Computed values

According to SCAN+rVV10, the (100) surface of WZnAl2 in I-4m2 (9.2 Å film) (remark: doubtful: it includes the strain energy of another functional's geometry) has a surface energy of 2.66 J/m2.

According to DFT-r2SCAN, the (110) facet of hafnium ruthenium germanide (HfRu2Ge) in Fm-3m, No. 225 (thickness t = 4.4 Å) has a surface energy of 2.05 J/m2.

At the PET-MAD-S 1.6 (machine-learned potential) level, the (100) facet of CaRh2Al2 intermetallic in P4/mbm, No. 127 (thickness t = 7.4 Å) shows a surface energy of 1.90 J/m2.

At the DFT-r2SCAN level, the (11-20) facet of zirconium titanium nitride (Zr2TiN) in P63/mmc, No. 194 (thickness t = 4.8 Å) shows a surface energy of 2.02 J/m2.

According to optB88-vdW, the (10-10) facet of Zr3IrRh2Zn3 intermetallic in P-62m, No. 189 (thickness t = 18.8 Å) (remark: doubtful: it includes the strain energy of another functional's geometry) has a surface energy of 2.11 J/m2.

According to N12, the (010) facet of sodium gallium iodide (Na4GaI5) in C2/m, No. 12 (thickness t = 9.1 Å) (remark: doubtful: it includes the strain energy of another functional's geometry) has a surface energy of 0.14 J/m2.

At the EAM (force field) level, the (11-20) surface of Co3PdNi in R3m (7.6 Å film) shows a surface energy of 1.97 J/m2.

At the DFT-HSE06 level, the (100) facet of rubidium nickel bromide (Rb2NiBr5) in I4mm, No. 107 (thickness t = 7.4 Å) shows a surface energy of 0.10 J/m2.